Crystal, Case, Functional, Remark, "Activation energy for permeation, from the gas phase to the top of the easiest path through the glass [eV]", "Diffusion activation energy E_D (maximum along the most favourable pathway through the glass, measured from the most stable site) [eV]"
SiO₂ in the amorphous state, "one H2 molecule, at one cell's bottleneck, in a ring of 7 Si and 7 O atoms, centred 2.27 Å from the nearest atom of the undisturbed glass, closest contact H to O 2.11 Å", PBE0-D3(BJ) on r²SCAN+rVV10 geometries, not checked against measurements; a learned potential made the glass, 0.28, 0.44